LaAlF6 [R-3m, no. 166] by r²SCAN0 -> calculated least direct gap 10.32 eV, density 5.12 g/cm³, energy above competing phases 39 meV/atom